Simulation summary

interstitial H at a Σ5 (310)[001] symmetric tilt grain boundary in Cu3Au-structured Al3Sc (Γ = 1/1.06 atoms/nm²) was studied in r2SCAN (remark: not checked against measurements), where its free-surface minus interface segregation energy per solute atom (Rice-Wang, negative = embrittling), with the most stable site on either fracture surface equals -0.46 eV, its segregation-induced change in ideal work of fracture per unit area, solute at its most stable site on either fracture surface equals -0.07 J/m2 and its energy to transfer the solute from an interstitial site in bulk Al3Sc to its most stable site on either fracture surface equals -1.20 eV. Within RPBE, Cu at the (20-21)[1-210] symmetric tilt grain boundary in hcp Ru (one solute atom per 0.72 nm²) (remark: only its sign in r2SCAN was checked against measurements) is found to have a Rice-Wang change in work of separation per solute atom, solute left in its as-cleaved position (negative if embrittling) of -0.55 eV. Within r2SCAN, In at the Σ5 (310)[001] symmetric tilt grain boundary in fcc Cu (one solute atom per 0.81 nm²) (remark: only its sign was checked against measurements) is found to have a free-surface minus interface segregation energy per solute atom (Rice-Wang, negative = embrittling), with the most stable site on either fracture surface of -0.28 eV and a segregation-induced change in ideal work of fracture per unit area, solute at its most stable site on either fracture surface of -0.06 J/m2. Within RPBE, Zn at the bcc Mo Σ5 (210)[001] symmetric tilt GB (Γ = 1/0.89 atoms/nm²) (remark: only its sign in r2SCAN was checked against measurements) is found to have a free-surface minus interface segregation energy per solute atom (Rice-Wang, negative = embrittling), with the most stable site on either fracture surface of -1.32 eV.